Compound & Symmetry & Method & Magnetization M [μB/atom] \\
\hline
Ti$_{2}$MoCr & R$\bar{3}$m, rhombohedral & r2SCAN meta-GGA & 0.00 \\